## bare monoclinic HfO2(-111), one impact of a neutral 25 eV He atom, incident along the normal, on a line that passes 0.80 Å from O 1.2 Å below the top and 1.59 Å from Hf 1.2 Å below the top, slab at 0 K, at the moment of the greatest force on the projectile
RPBE on r2SCAN geometries results
remark: not checked against measurements; one trajectory, not a mean
P.E. w.r.t. the resting slab and a non-interacting projectile: 16.53 eV

## β-phase Si3N4(0001), clean and reconstructed, one impact of a neutral 5 eV H atom, incident along the normal, aimed at a point 0.1 Å from the highest Si atom, on a line that passes 0.10 Å from Si 0.6 Å below the top and 1.66 Å from N at the top, slab at 0 K, at the moment of the greatest force on the projectile
RPBE on r2SCAN geometries results
remark: not checked against measurements; one trajectory, not a mean
P.E. w.r.t. the resting slab and a non-interacting projectile: 5.04 eV